Q: What does PBE0-D3(BJ)//ωB97X-D3(BJ) give for gaseous Ti(CH2tBu)Cl3 (name: trichloro(neopentyl)titanium) (remark: not checked against measurements; the ion is at best metastable)?
A: The adiabatic IE is 8.88 eV.